Simulation summary

r2SCAN+rVV10 predicts that the (01-120) surface of HgIn4P4S (R3m) (ending in In4P4S over Hg, from the bulk band edges) has a CBM depth below vacuum of 4.8 eV.